Computed values

With rev-vdW-DF2, we obtain for atomic N adsorbed on Mo(110) precovered with 4.5 N(CH3)2 per nm² (1.12 nm² cell) a net QTAIM charge on the adsorbate of -1.22 e, an adsorbate-induced work function change of 0.08 eV and a harmonic ν_max of the adsorbate of 559 1/cm.
Calculations on an ordered monolayer of the phosphonic acid C4H11O3P (R-PO(OH)2 → RPO3H* + H*, R = butyl, H* on a surface anion) on clean (001) surface of monoclinic ZrO2 (Γ = 2.48 molecules nm⁻², 2/cell) with rev-vdW-DF2 (remark: protons moved, so the layer isn't quite the equation's product; includes a rearrangement of the surface) yield a number of tail bonds in the gauche conformation of 0 per cell, a mean number of surface anchoring bonds of 4 per molecule and a mean O_ads–Zr_surf bond length of 2.27 Å.
Calculations on the protolytic elimination of HI from TiF2I2 + HF to form TiF3I in the gas phase with PW6B95-D3(BJ)//ωB97X-D3(BJ) (remark: the same calculation in ωB97M-V missed its lab check on transition metals' reaction enthalpies) yield an enthalpy change from reactants to products at 298 K of -33.1 kJ mol⁻¹.
With r2SCAN+rVV10, we obtain for a C atom (bonded to 3 H and Ga; one of 2 alike) of intact adsorbed GaMe3 on bare Co(0001) (coverage 1.19 per nm²) (remark: at best metastable, as a reacted form is lower) a distance from C to its nearest bonded H neighbour of 1.09 Å, a longest C-H bond distance of 1.10 Å, a d(C–Ga) of 2.00 Å and a height above the topmost non-hydrogen atom of the adsorbate-free surface of 3.0 Å.
With harmonic transition-state theory on r2SCAN+rVV10//rev-vdW-DF2, we obtain for SiCl2F2* dissociation to SiClF2* + Cl* on the CoSi2(110) surface exposing both Co and Si (remark: the same calculation in rev-vdW-DF2 missed its lab check on barriers) a log10 k_fwd (s⁻¹) at 200 °C of 6.4, a log10 k_fwd (s⁻¹) at 300 °C of 7.4, a log10 k_fwd (s⁻¹) at 400 °C of 8.0, a common logarithm of the rate constant of the back reaction in s⁻¹ per site, at 300 °C and unit coverages of -0.1 and a log10 of the probability of reaction per surface impingement from the gas at 300 °C of -5.3.
With PBEsol on HSE06 geometries, we obtain for the Y_Al-Cl_O complex in α-aluminum oxide in R-3c, no. 167 (0 charge state, S = 1/2, symmetry close to C1) (remark: this charge is never the stable one) a net spin magnetization summed over all Al sites of 0.26 electrons, a net spin magnetization summed over all Cl sites of 0.05 electrons, a net spin magnetization summed over all O sites of 0.45 electrons and a net spin magnetization summed over all Y sites of 0.25 electrons.
With rev-vdW-DF2, we obtain for CHCOH* dissociation to CHCO* + H* on the RuAl(110) surface exposing both Al and Ru an O-H bond length in the transition state (breaking bond) of 1.32 Å, a ν_imag of the transition state (magnitude, slab frozen) of 1520 1/cm, a net QTAIM charge on the adsorbate in the transition state of -1.09 e and a ΔZPE‡ (forward) of -0.20 eV.
Calculations on Nb on Hf's site next to Sn on Hf's site in monoclinic HfO2 in P21/c (charge 0, spin 1/2, about C1 symmetry, nucleus: O with 1 Nb at 1.98 Å, 1 Hf at 2.09 Å and 1 Sn at 2.12 Å, 1.98 Å from the atom with the most spin) with PBEsol on HSE06 geometries yield a ¹⁷O Fermi contact term of 1.48 MHz, a ¹⁷O dipolar hyperfine coupling T (A∥ = a_iso + 2T) of 1.14 MHz and an atomic spin population (Voronoi partitioning) of 0.015 electrons.
With rev-vdW-DF2, we obtain for cyclo[CCCHCHCHCH] adsorbed on Si-terminated tetragonal WSi2(112) precovered with 14.5 Si per nm² (A = 1.24 nm²) (remark: the surface itself rearranges; an adsorbed state may be short-lived; the search may have missed a lower arrangement of the layer) a minimum adsorbate–surface C–Si distance of 1.90 Å and a maximum C-C bond length within the adsorbate of 1.43 Å.
With rev-vdW-DF2, we obtain for the band of the Si-O stretch of OH bonded to Al and Si (one mode per cell) at the reacting site after the step O-SiMe3* + AlMe2(OiPr) → O-AlMe(OiPr)* + SiMe4 (earlier: SiMe3(NMe2) binds at O-H and loses NMe2 as HNMe2) on hydroxylated (101) face of α-cristobalite SiO2 with 4.9 OH nm⁻² present as single silanols (simulation cell of 1.6 nm²) (remark: not checked against measurements; the product may have lower forms; less sure, as it couples to atoms that were held) an IR intensity per cell with the field normal to the surface of 38 km/mol.
Calculations on a polar Pca2_1 HfO2(111) slab between the (0001) faces of two ruthenium electrodes shorted together (6 cation planes thick, hcp Ru strained to fit the film, abrupt single-domain model, polarization counted from cubic fluorite, with 1/2 N added for each outermost cation at its top interface, at the top electrode) with PBEsol on r2SCAN+rVV10 geometries (remark: the same calculation in r2SCAN+rVV10 missed its lab check; includes any change in the interface's bonding) yield a change in electron barrier height on polarisation reversal (pointing away from the electrode minus towards it) of -0.04 eV.
Calculations on Hf_Ta substitutional defect in amorphous Ir45Ta55 (mean of the per-site values) with PBEsol on r2SCAN geometries (remark: not checked against measurements; a learned potential made the glass; only 2 sites gave a value) yield a formation energy of the substitutional atom, bulk Hf and Ta references of 0.12 eV.